Q: What does PBEsol give for interstitial N at the 1/2⟨110⟩ 60° dislocation in Ir (Fm-3m) (Burgers vector 1/2⟨110⟩, line along ⟨110⟩, glide plane (111), one defect per 8.1 Å of line)?
A: The distance of the lowest-energy site from the dislocation core centre is 4.7 Å.